{"compound": "Si(111):H (1 H per top Si) + 2.6 HCl/nm²", "system": "recoil ejection of SiCl3 from the surface, single trajectory, recoil energy 4.052 eV, whole SiCl3 group kicked along the outward surface normal, 1 Si–Si bond to the surface, group's Si atom 0.82 Å below the topmost atom, 1.15 nm² cell, 0 K", "method": "r²SCAN molecular dynamics", "maximum pull-back force F_max(SiCl3) [eV/Å]": 2.12, "Δz(SiCl3) at peak force [Å]": 1.36, "polar emission angle of SiCl3 on clearing the surface [degrees]": 2, "in-plane centre-of-mass kinetic energy of the SiCl3 group as it comes free [eV]": 0.00, "internal kinetic energy of SiCl3 at the moment of escape [eV]": 0.05, "total kinetic energy of the slab atoms at the moment the SiCl3 comes clear [eV]": 0.61}